Relaxed structures from a DFT study of atomic Cl adsorbed on Si-terminated NbSi2(10-12) precovered with 16.9 Nb per nm²

They can include metastable forms and reference structures, such as a clean host or a free molecule. Learned potentials proposed many of the starting structures, and made any amorphous part.

A slab (ClNb53Si60), relaxed in rev-vdW-DF2 with the first 45 atoms held:
114
Lattice="14.3393 0 0 -4.658 10.7008 0 0 0 25" pbc="T T F"
Si 10.837 1.617 6
Si 6.56 2.243 6.037
Si -0.275 5.184 6
Si 9.787 5.81 6.037
Si 2.952 8.751 6
Si -1.325 9.377 6.037
Si 13.782 0.504 6.487
Si 2.67 4.071 6.487
Si 5.897 7.638 6.487
Nb 8.364 0.541 6.881
Si 4.105 1.081 6.863
Nb 11.592 4.108 6.881
Si 7.332 4.648 6.863
Nb 0.479 7.674 6.881
Si 10.559 8.215 6.863
Nb 0.284 2.986 7.313
Nb 3.511 6.553 7.313
Nb 6.738 10.12 7.313
Nb 1.702 0.082 7.744
Nb 4.929 3.648 7.744
Nb 8.156 7.215 7.744
Si 9.119 3.031 7.763
Si -1.993 6.598 7.763
Si 1.234 10.165 7.763
Si 12.238 1.901 8.138
Si 1.126 5.468 8.138
Si 4.353 9.035 8.138
Si 6.803 2.023 8.588
Si 2.526 2.649 8.626
Si 10.03 5.59 8.588
Si 5.753 6.216 8.626
Si -1.082 9.157 8.588
Si 8.981 9.783 8.626
Si 9.748 0.911 9.076
Si -1.364 4.478 9.076
Si 1.863 8.045 9.076
Nb 4.331 0.947 9.47
Si 0.071 1.487 9.451
Nb 7.558 4.514 9.47
Si 3.298 5.054 9.451
Nb 10.785 8.081 9.47
Si 6.525 8.621 9.451
Nb 10.589 3.393 9.901
Nb -0.523 6.96 9.901
Nb 2.704 10.526 9.901
Si -2.816 10.556 10.346
Nb 12.01 0.469 10.36
Si 5.078 3.429 10.358
Nb 0.897 4.038 10.356
Si 8.3 7 10.353
Nb 4.124 7.605 10.365
Si 8.194 2.305 10.694
Si 11.417 5.878 10.692
Si 0.307 9.442 10.69
Si 2.779 2.423 11.217
Si 12.854 3.001 11.178
Si 6.009 5.984 11.221
Si 1.746 6.567 11.173
Si 9.226 9.531 11.213
Si 4.967 10.14 11.208
Si 8.961 4.83 11.615
Si 5.7 1.268 11.665
Si -2.184 8.385 11.65
Si 10.317 1.936 12.036
Si -0.788 5.501 12.015
Si 2.437 9.071 12.032
Nb 0.302 1.342 12.125
Nb 3.536 4.907 12.122
Nb 6.772 8.471 12.146
Nb 3.339 0.175 12.447
Nb 6.615 3.743 12.431
Nb 9.793 7.285 12.477
Nb 7.987 0.854 12.801
Nb 11.243 4.406 12.788
Nb 0.105 7.964 12.768
Si 12.132 0.308 12.959
Si 1.019 3.875 12.959
Si 4.244 7.445 12.975
Si 7.102 6.292 13.547
Si -4.037 9.839 13.466
Si 3.738 2.714 13.569
Si 1.817 6.447 13.747
Si 12.905 2.819 13.772
Si 4.984 9.989 13.819
Nb 8.987 4.745 14.266
Nb -2.183 8.308 14.324
Nb 5.663 1.26 14.366
Nb -0.661 5.437 14.543
Nb 10.442 1.842 14.578
Nb 2.536 9.026 14.574
Si -0.123 9.737 14.606
Si 7.739 2.66 14.675
Si 11.005 6.157 14.707
Nb 5.451 4.404 14.837
Nb 2.364 0.716 14.933
Nb 8.889 7.883 15
Nb 13.596 0.712 15.054
Nb 2.382 4.383 15.097
Nb 5.677 7.853 15.066
Nb 0.428 2.911 15.507
Nb 6.919 10.016 15.45
Nb 3.63 6.524 15.574
Nb 11.637 3.95 15.933
Nb 0.555 7.6 15.93
Nb 8.265 0.494 15.974
Nb 3.96 2.308 16.326
Nb 7.284 5.592 16.294
Nb -1.635 9.333 16.749
Nb 9.17 3.191 16.793
Nb -1.824 6.618 16.751
Nb 0.973 10.433 16.767
Nb 9.702 5.978 16.949
Nb 6.557 2.664 16.99
Cl 4.958 1.536 18.635

A slab (ClNb53Si60), relaxed in rev-vdW-DF2 with the first 45 atoms held:
114
Lattice="14.3393 0 0 -4.658 10.7008 0 0 0 25" pbc="T T F"
Si 10.837 1.617 6
Si 6.56 2.243 6.037
Si -0.275 5.184 6
Si 9.787 5.81 6.037
Si 2.952 8.751 6
Si -1.325 9.377 6.037
Si 13.782 0.504 6.487
Si 2.67 4.071 6.487
Si 5.897 7.638 6.487
Nb 8.364 0.541 6.881
Si 4.105 1.081 6.863
Nb 11.592 4.108 6.881
Si 7.332 4.648 6.863
Nb 0.479 7.674 6.881
Si 10.559 8.215 6.863
Nb 0.284 2.986 7.313
Nb 3.511 6.553 7.313
Nb 6.738 10.12 7.313
Nb 1.702 0.082 7.744
Nb 4.929 3.648 7.744
Nb 8.156 7.215 7.744
Si 9.119 3.031 7.763
Si -1.993 6.598 7.763
Si 1.234 10.165 7.763
Si 12.238 1.901 8.138
Si 1.126 5.468 8.138
Si 4.353 9.035 8.138
Si 6.803 2.023 8.588
Si 2.526 2.649 8.626
Si 10.03 5.59 8.588
Si 5.753 6.216 8.626
Si -1.082 9.157 8.588
Si 8.981 9.783 8.626
Si 9.748 0.911 9.076
Si -1.364 4.478 9.076
Si 1.863 8.045 9.076
Nb 4.331 0.947 9.47
Si 0.071 1.487 9.451
Nb 7.558 4.514 9.47
Si 3.298 5.054 9.451
Nb 10.785 8.081 9.47
Si 6.525 8.621 9.451
Nb 10.589 3.393 9.901
Nb -0.523 6.96 9.901
Nb 2.704 10.526 9.901
Nb 12.009 0.471 10.358
Si 5.079 3.435 10.354
Nb 0.896 4.039 10.359
Si 8.301 7 10.361
Nb 4.123 7.601 10.367
Si -2.82 10.55 10.354
Si 8.203 2.309 10.684
Si 11.418 5.883 10.696
Si 0.308 9.433 10.689
Si 2.776 2.418 11.2
Si 12.852 3.009 11.179
Si 6.006 5.976 11.221
Si 1.737 6.573 11.193
Si 9.224 9.528 11.213
Si 4.97 10.132 11.196
Si 5.723 1.269 11.618
Si 8.96 4.828 11.617
Si -2.188 8.386 11.675
Si 10.328 1.939 12.031
Si -0.79 5.516 12.024
Si 2.436 9.074 12.032
Nb 0.289 1.333 12.117
Nb 3.529 4.899 12.124
Nb 6.758 8.465 12.154
Nb 3.364 0.184 12.422
Nb 6.618 3.731 12.439
Nb 9.79 7.285 12.499
Nb 8.002 0.861 12.79
Nb 11.24 4.413 12.789
Nb 0.1 7.994 12.805
Si 12.134 0.309 12.948
Si 0.996 3.867 12.968
Si 4.233 7.426 12.973
Si 3.786 2.69 13.519
Si -4.164 9.807 13.505
Si 7.076 6.273 13.558
Si 12.925 2.858 13.775
Si 1.78 6.407 13.769
Si 4.972 9.962 13.79
Nb 5.729 1.203 14.278
Nb 8.972 4.727 14.273
Nb -2.214 8.383 14.375
Nb 10.443 1.86 14.565
Nb -0.654 5.438 14.557
Nb 2.526 9.006 14.57
Si 7.74 2.635 14.714
Si 10.99 6.183 14.701
Si -0.153 9.797 14.672
Nb 2.193 0.763 14.797
Nb 5.472 4.324 14.866
Nb 8.834 7.857 15.025
Nb 13.529 0.776 15.077
Nb 2.398 4.286 15.081
Nb 5.659 7.839 15.072
Nb 6.903 10.01 15.404
Nb 3.623 6.466 15.53
Nb 0.384 2.931 15.623
Nb 11.638 3.984 15.937
Nb 0.482 7.622 15.933
Nb 8.33 0.438 15.963
Nb 4 1.983 16.273
Nb 7.26 5.571 16.294
Nb 9.17 3.158 16.812
Nb -1.965 6.747 16.776
Nb 1.193 10.311 16.812
Nb 6.417 2.472 16.939
Nb -1.504 9.572 16.872
Nb 9.65 5.898 16.968
Cl -2.712 8.288 18.669

A slab (ClNb53Si60), relaxed in rev-vdW-DF2 with the first 45 atoms held:
114
Lattice="14.3393 0 0 -4.658 10.7008 0 0 0 25" pbc="T T F"
Si 10.837 1.617 6
Si 6.56 2.243 6.037
Si -0.275 5.184 6
Si 9.787 5.81 6.037
Si 2.952 8.751 6
Si -1.325 9.377 6.037
Si 13.782 0.504 6.487
Si 2.67 4.071 6.487
Si 5.897 7.638 6.487
Nb 8.364 0.541 6.881
Si 4.105 1.081 6.863
Nb 11.592 4.108 6.881
Si 7.332 4.648 6.863
Nb 0.479 7.674 6.881
Si 10.559 8.215 6.863
Nb 0.284 2.986 7.313
Nb 3.511 6.553 7.313
Nb 6.738 10.12 7.313
Nb 1.702 0.082 7.744
Nb 4.929 3.648 7.744
Nb 8.156 7.215 7.744
Si 9.119 3.031 7.763
Si -1.993 6.598 7.763
Si 1.234 10.165 7.763
Si 12.238 1.901 8.138
Si 1.126 5.468 8.138
Si 4.353 9.035 8.138
Si 6.803 2.023 8.588
Si 2.526 2.649 8.626
Si 10.03 5.59 8.588
Si 5.753 6.216 8.626
Si -1.082 9.157 8.588
Si 8.981 9.783 8.626
Si 9.748 0.911 9.076
Si -1.364 4.478 9.076
Si 1.863 8.045 9.076
Nb 4.331 0.947 9.47
Si 0.071 1.487 9.451
Nb 7.558 4.514 9.47
Si 3.298 5.054 9.451
Nb 10.785 8.081 9.47
Si 6.525 8.621 9.451
Nb 10.589 3.393 9.901
Nb -0.523 6.96 9.901
Nb 2.704 10.526 9.901
Nb 12.009 0.472 10.359
Si 5.08 3.434 10.355
Nb 0.897 4.039 10.361
Si 8.298 6.996 10.359
Nb 4.123 7.603 10.365
Si -2.817 10.553 10.35
Si 8.2 2.31 10.69
Si 11.42 5.88 10.694
Si 0.308 9.434 10.69
Si 2.779 2.419 11.206
Si 12.85 3.01 11.184
Si 6.008 5.978 11.222
Si 1.74 6.571 11.192
Si 9.224 9.529 11.207
Si 4.97 10.134 11.196
Si 5.718 1.268 11.623
Si 8.953 4.825 11.63
Si -2.179 8.387 11.665
Si 10.324 1.94 12.037
Si -0.793 5.519 12.019
Si 2.438 9.074 12.032
Nb 0.293 1.338 12.114
Nb 3.534 4.9 12.127
Nb 6.761 8.464 12.148
Nb 3.354 0.18 12.431
Nb 6.609 3.732 12.447
Nb 9.799 7.286 12.479
Nb 7.997 0.852 12.789
Nb 11.236 4.419 12.795
Nb 0.11 7.994 12.806
Si 12.127 0.307 12.951
Si 1.01 3.861 12.97
Si 4.233 7.434 12.971
Si 3.796 2.7 13.534
Si -4.113 9.818 13.477
Si 7.058 6.272 13.558
Si 12.91 2.843 13.772
Si 1.795 6.41 13.765
Si 4.988 9.978 13.796
Nb 5.726 1.203 14.288
Nb 8.967 4.759 14.301
Nb -2.195 8.357 14.358
Nb -0.637 5.421 14.539
Nb 10.442 1.851 14.575
Nb 2.528 9.025 14.573
Si 7.749 2.639 14.697
Si 11.014 6.182 14.714
Si -0.157 9.792 14.698
Nb 2.222 0.742 14.829
Nb 5.498 4.346 14.897
Nb 8.824 7.876 14.967
Nb 13.538 0.75 15.06
Nb 2.415 4.297 15.092
Nb 5.649 7.85 15.071
Nb 6.895 10.016 15.449
Nb 3.625 6.484 15.548
Nb 0.393 2.926 15.578
Nb 11.621 3.973 15.946
Nb 0.512 7.612 15.936
Nb 8.314 0.456 15.975
Nb 4.013 1.982 16.29
Nb 7.28 5.653 16.308
Nb 9.155 3.252 16.796
Nb -1.802 6.62 16.785
Nb -1.614 9.421 16.83
Nb 1.168 10.315 16.826
Nb 6.42 2.482 16.935
Nb 9.739 6.072 16.961
Cl -3.215 8.033 18.417

A slab (ClNb53Si60), relaxed in rev-vdW-DF2 with the first 45 atoms held:
114
Lattice="14.3393 0 0 -4.658 10.7008 0 0 0 25" pbc="T T F"
Si 10.837 1.617 6
Si 6.56 2.243 6.037
Si -0.275 5.184 6
Si 9.787 5.81 6.037
Si 2.952 8.751 6
Si -1.325 9.377 6.037
Si 13.782 0.504 6.487
Si 2.67 4.071 6.487
Si 5.897 7.638 6.487
Nb 8.364 0.541 6.881
Si 4.105 1.081 6.863
Nb 11.592 4.108 6.881
Si 7.332 4.648 6.863
Nb 0.479 7.674 6.881
Si 10.559 8.215 6.863
Nb 0.284 2.986 7.313
Nb 3.511 6.553 7.313
Nb 6.738 10.12 7.313
Nb 1.702 0.082 7.744
Nb 4.929 3.648 7.744
Nb 8.156 7.215 7.744
Si 9.119 3.031 7.763
Si -1.993 6.598 7.763
Si 1.234 10.165 7.763
Si 12.238 1.901 8.138
Si 1.126 5.468 8.138
Si 4.353 9.035 8.138
Si 6.803 2.023 8.588
Si 2.526 2.649 8.626
Si 10.03 5.59 8.588
Si 5.753 6.216 8.626
Si -1.082 9.157 8.588
Si 8.981 9.783 8.626
Si 9.748 0.911 9.076
Si -1.364 4.478 9.076
Si 1.863 8.045 9.076
Nb 4.331 0.947 9.47
Si 0.071 1.487 9.451
Nb 7.558 4.514 9.47
Si 3.298 5.054 9.451
Nb 10.785 8.081 9.47
Si 6.525 8.621 9.451
Nb 10.589 3.393 9.901
Nb -0.523 6.96 9.901
Nb 2.704 10.526 9.901
Si -2.818 10.554 10.349
Nb 12.008 0.467 10.36
Si 5.081 3.433 10.358
Nb 0.896 4.039 10.356
Si 8.3 6.998 10.357
Nb 4.126 7.603 10.369
Si 8.199 2.31 10.69
Si 11.418 5.878 10.694
Si 0.309 9.437 10.689
Si 2.778 2.422 11.211
Si 12.853 3.006 11.183
Si 6.008 5.977 11.225
Si 1.742 6.574 11.183
Si 9.226 9.529 11.21
Si 4.966 10.137 11.202
Si 5.717 1.263 11.633
Si 8.958 4.823 11.62
Si -2.184 8.384 11.659
Si 10.328 1.94 12.037
Si -0.787 5.506 12.022
Si 2.439 9.074 12.029
Nb 0.3 1.342 12.123
Nb 3.529 4.904 12.118
Nb 6.767 8.469 12.147
Nb 3.354 0.178 12.429
Nb 6.612 3.727 12.451
Nb 9.791 7.285 12.484
Nb 7.999 0.869 12.797
Nb 11.24 4.412 12.793
Nb 0.104 7.977 12.782
Si 12.135 0.311 12.953
Si 1.009 3.878 12.964
Si 4.237 7.439 12.977
Si 3.787 2.712 13.535
Si 7.093 6.289 13.55
Si -4.081 9.827 13.467
Si 12.911 2.836 13.777
Si 1.798 6.428 13.765
Si 4.986 9.972 13.792
Nb 5.701 1.219 14.308
Nb 8.959 4.722 14.273
Nb -2.195 8.336 14.342
Nb 10.449 1.841 14.58
Nb -0.673 5.451 14.553
Nb 2.529 9.029 14.567
Si -0.136 9.759 14.643
Si 10.975 6.172 14.705
Si 7.739 2.618 14.752
Nb 2.287 0.743 14.863
Nb 5.46 4.405 14.856
Nb 8.865 7.885 15.006
Nb 13.58 0.731 15.057
Nb 2.402 4.337 15.086
Nb 5.662 7.842 15.074
Nb 6.926 10.004 15.422
Nb 0.424 2.912 15.539
Nb 3.614 6.505 15.581
Nb 11.62 3.971 15.942
Nb 0.522 7.612 15.944
Nb 8.365 0.394 15.966
Nb 4.018 2.126 16.296
Nb 7.246 5.607 16.295
Nb -1.882 6.681 16.748
Nb 9.219 3.241 16.816
Nb -1.603 9.439 16.776
Nb 1.122 10.323 16.816
Nb 6.419 2.484 16.962
Nb 9.673 5.955 16.963
Cl 7.55 0.59 18.445

A slab (ClNb53Si60), relaxed in rev-vdW-DF2 with the first 45 atoms held:
114
Lattice="14.3393 0 0 -4.658 10.7008 0 0 0 25" pbc="T T F"
Si 10.837 1.617 6
Si 6.56 2.243 6.037
Si -0.275 5.184 6
Si 9.787 5.81 6.037
Si 2.952 8.751 6
Si -1.325 9.377 6.037
Si 13.782 0.504 6.487
Si 2.67 4.071 6.487
Si 5.897 7.638 6.487
Nb 8.364 0.541 6.881
Si 4.105 1.081 6.863
Nb 11.592 4.108 6.881
Si 7.332 4.648 6.863
Nb 0.479 7.674 6.881
Si 10.559 8.215 6.863
Nb 0.284 2.986 7.313
Nb 3.511 6.553 7.313
Nb 6.738 10.12 7.313
Nb 1.702 0.082 7.744
Nb 4.929 3.648 7.744
Nb 8.156 7.215 7.744
Si 9.119 3.031 7.763
Si -1.993 6.598 7.763
Si 1.234 10.165 7.763
Si 12.238 1.901 8.138
Si 1.126 5.468 8.138
Si 4.353 9.035 8.138
Si 6.803 2.023 8.588
Si 2.526 2.649 8.626
Si 10.03 5.59 8.588
Si 5.753 6.216 8.626
Si -1.082 9.157 8.588
Si 8.981 9.783 8.626
Si 9.748 0.911 9.076
Si -1.364 4.478 9.076
Si 1.863 8.045 9.076
Nb 4.331 0.947 9.47
Si 0.071 1.487 9.451
Nb 7.558 4.514 9.47
Si 3.298 5.054 9.451
Nb 10.785 8.081 9.47
Si 6.525 8.621 9.451
Nb 10.589 3.393 9.901
Nb -0.523 6.96 9.901
Nb 2.704 10.526 9.901
Nb 11.999 0.481 10.328
Si 8.294 6.99 10.336
Si 5.087 3.443 10.413
Nb 0.893 4.038 10.357
Nb 4.128 7.609 10.361
Si -2.803 10.56 10.383
Si 8.189 2.31 10.698
Si 11.427 5.875 10.681
Si 0.325 9.432 10.68
Si 9.224 9.54 11.125
Si 2.771 2.406 11.213
Si 12.862 2.975 11.191
Si 1.76 6.563 11.205
Si 4.961 10.157 11.185
Si 5.976 5.959 11.25
Si 5.741 1.283 11.595
Si 8.977 4.825 11.577
Si -2.182 8.367 11.636
Si 10.319 1.951 12.017
Si -0.798 5.542 12.041
Si 2.456 9.077 12.025
Nb 6.789 8.502 12.105
Nb 0.322 1.32 12.182
Nb 3.534 4.873 12.243
Nb 3.412 0.117 12.456
Nb 6.651 3.76 12.523
Nb 9.768 7.237 12.464
Nb 8.009 0.88 12.834
Nb 11.255 4.409 12.78
Nb 0.113 8.034 12.813
Si 12.051 0.326 12.911
Si 1.008 3.932 12.953
Si 4.329 7.465 12.957
Si 7.188 6.362 13.465
Si 9.68 9.629 13.462
Si 3.113 2.428 13.69
Si 12.837 2.78 13.824
Si 1.765 6.434 13.766
Si 5.116 10.012 13.842
Nb 5.644 1.113 14.197
Nb 8.99 4.643 14.167
Nb -2.332 8.3 14.263
Nb 2.53 9.036 14.548
Nb 10.378 1.841 14.58
Nb -0.722 5.404 14.58
Si 10.903 6.134 14.742
Nb 1.767 0.148 14.763
Si 7.575 2.658 14.8
Nb 4.993 3.836 14.821
Si -0.253 9.708 14.783
Nb 0.643 2.525 15.123
Nb 8.765 7.825 15.12
Nb 5.791 7.951 15.128
Nb 13.178 0.611 15.185
Nb 2.224 4.442 15.304
Nb 3.803 6.449 15.308
Nb 11.581 3.933 15.933
Nb 7.025 5.226 15.879
Nb 8.292 0.434 15.97
Nb 0.564 7.509 16.004
Nb 3.734 1.441 16.138
Nb 6.609 10.144 16.085
Nb -1.995 6.738 16.739
Nb 9.067 3.165 16.829
Nb 1.202 10.274 16.827
Nb 9.428 5.769 16.901
Nb -1.632 9.339 16.912
Nb 6.167 2.266 16.954
Cl 2.208 6.042 17.363

A slab (Nb53Si60), relaxed in rev-vdW-DF2 with the first 45 atoms held:
113
Lattice="14.3393 0 0 -4.658 10.7008 0 0 0 25" pbc="T T F"
Si 10.837 1.617 6
Si 6.56 2.243 6.037
Si -0.275 5.184 6
Si 9.787 5.81 6.037
Si 2.952 8.751 6
Si -1.325 9.377 6.037
Si 13.782 0.504 6.487
Si 2.67 4.071 6.487
Si 5.897 7.638 6.487
Nb 8.364 0.541 6.881
Si 4.105 1.081 6.863
Nb 11.592 4.108 6.881
Si 7.332 4.648 6.863
Nb 0.479 7.674 6.881
Si 10.559 8.215 6.863
Nb 0.284 2.986 7.313
Nb 3.511 6.553 7.313
Nb 6.738 10.12 7.313
Nb 1.702 0.082 7.744
Nb 4.929 3.648 7.744
Nb 8.156 7.215 7.744
Si 9.119 3.031 7.763
Si -1.993 6.598 7.763
Si 1.234 10.165 7.763
Si 12.238 1.901 8.138
Si 1.126 5.468 8.138
Si 4.353 9.035 8.138
Si 6.803 2.023 8.588
Si 2.526 2.649 8.626
Si 10.03 5.59 8.588
Si 5.753 6.216 8.626
Si -1.082 9.157 8.588
Si 8.981 9.783 8.626
Si 9.748 0.911 9.076
Si -1.364 4.478 9.076
Si 1.863 8.045 9.076
Nb 4.331 0.947 9.47
Si 0.071 1.487 9.451
Nb 7.558 4.514 9.47
Si 3.298 5.054 9.451
Nb 10.785 8.081 9.47
Si 6.525 8.621 9.451
Nb 10.589 3.393 9.901
Nb -0.523 6.96 9.901
Nb 2.704 10.526 9.901
Si -2.818 10.553 10.348
Nb 12.009 0.471 10.359
Si 5.079 3.433 10.355
Nb 0.896 4.038 10.359
Si 8.3 6.999 10.357
Nb 4.124 7.603 10.366
Si 8.199 2.308 10.691
Si 11.417 5.88 10.697
Si 0.308 9.438 10.689
Si 2.778 2.422 11.208
Si 12.851 3.01 11.184
Si 6.008 5.98 11.223
Si 1.742 6.571 11.183
Si 9.224 9.53 11.209
Si 4.97 10.136 11.2
Si 5.715 1.268 11.632
Si 8.959 4.827 11.622
Si -2.184 8.385 11.661
Si 10.322 1.94 12.038
Si -0.787 5.507 12.025
Si 2.438 9.069 12.028
Nb 0.297 1.341 12.116
Nb 3.533 4.905 12.122
Nb 6.764 8.471 12.146
Nb 3.352 0.181 12.431
Nb 6.612 3.734 12.44
Nb 9.791 7.288 12.487
Nb 7.994 0.852 12.793
Nb 11.241 4.413 12.796
Nb 0.106 7.978 12.786
Si 12.131 0.312 12.954
Si 1.007 3.873 12.97
Si 4.239 7.437 12.975
Si 3.78 2.71 13.538
Si -4.087 9.829 13.468
Si 7.094 6.294 13.551
Si 12.913 2.839 13.782
Si 1.798 6.414 13.757
Si 4.989 9.982 13.803
Nb 5.7 1.22 14.303
Nb 8.967 4.742 14.279
Nb -2.194 8.345 14.344
Nb 10.441 1.848 14.577
Nb -0.666 5.446 14.559
Nb 2.53 9.026 14.565
Si -0.138 9.765 14.644
Si 7.738 2.638 14.696
Si 10.989 6.179 14.71
Nb 2.274 0.748 14.859
Nb 5.484 4.374 14.864
Nb 8.864 7.896 15.013
Nb 13.569 0.733 15.06
Nb 2.4 4.321 15.092
Nb 5.67 7.853 15.07
Nb 3.631 6.49 15.547
Nb 6.911 10.021 15.45
Nb 0.407 2.915 15.573
Nb 11.608 3.97 15.942
Nb 0.539 7.608 15.931
Nb 8.303 0.453 15.976
Nb 4.004 2.106 16.298
Nb 7.276 5.628 16.294
Nb 9.158 3.199 16.799
Nb -1.855 6.69 16.752
Nb -1.581 9.441 16.784
Nb 1.132 10.338 16.788
Nb 6.43 2.518 16.937
Nb 9.685 5.98 16.958
